| compound | case | theory | remark | computed majority-channel Be p gap-level centroid, E − E_VBM [eV] | computed lower edge of the majority-spin Be p in-gap level relative to the valence band maximum [eV] | computed majority-spin Be p gap-level top, E − E_VBM [eV] | majority-spin Be p gap-state occupancy [%] | fraction of the majority-spin Be p in-gap state localized on Be [%] |
|---|---|---|---|---|---|---|---|---|
| 4H-SiC (P63mc) doped with 7.6×10²⁰ cm⁻³ Be (1.56% of the C sublattice) | periodic array of neutral dopants, site beside 4 Si (quasi-cubic), at the undoped r2SCAN lattice, site symmetry 3m, no spin-orbit coupling | r²SCAN | not checked against measurements; another form is close in energy, and other methods may prefer it; the valence band edge is ill-defined | 0.62 | 0.51 | 0.73 | 100 | 27 |